* Ba6Pt2Ag (space group R3, #146): r²SCAN plasma energy 1.81 eV, √⟨v_F²⟩ 2.60 ×10⁵ m/s, ρ·λ 42.3 ×10⁻¹⁶ Ω m², smallest principal plasma frequency 1.66 eV, plasma frequency along the direction where it is highest 2.07 eV, ρλ along the most favorable axis 33.0 ×10⁻¹⁶ Ω m²
* ordered ScSb0.2As0.8 (space group I4/m, #87): r²SCAN plasma energy 2.63 eV, √⟨v_F²⟩ 7.03 ×10⁵ m/s, ρ·λ 50.9 ×10⁻¹⁶ Ω m², smallest principal plasma frequency 2.60 eV, plasma frequency along the direction where it is highest 2.64 eV, ρλ along the most favorable axis 50.1 ×10⁻¹⁶ Ω m²
* Au8Zn3Ga2 (space group Cmmm, #65): r²SCAN plasma energy 6.90 eV, √⟨v_F²⟩ 10.7 ×10⁵ m/s, ρ·λ 11.7 ×10⁻¹⁶ Ω m², smallest principal plasma frequency 6.65 eV, plasma frequency along the direction where it is highest 7.18 eV, ρλ along the most favorable axis 11.1 ×10⁻¹⁶ Ω m²
* Mg2Rh (space group P-62m, #189): r²SCAN plasma energy 5.42 eV, √⟨v_F²⟩ 7.73 ×10⁵ m/s, ρ·λ 13.7 ×10⁻¹⁶ Ω m², smallest principal plasma frequency 4.43 eV, plasma frequency along the direction where it is highest 5.85 eV, ρλ along the most favorable axis 12.4 ×10⁻¹⁶ Ω m²